| Crystal | Symmetry | Method | Result |
|---|---|---|---|
| Ni8Si | I4/mmm | r2SCAN meta-GGA | V/N 10.4 Å³/atom |
| X1-lanthanum oxyorthosilicate | - | an estimate of Ce³⁺'s light (r2SCAN+U ΔSCF and a learned potential's force constants) | Ce(III) luminescence Stokes shift (est.) 0.17 eV; predicted full width at half maximum of each of the two Ce³⁺ emission sub-bands at 300 K 172 meV |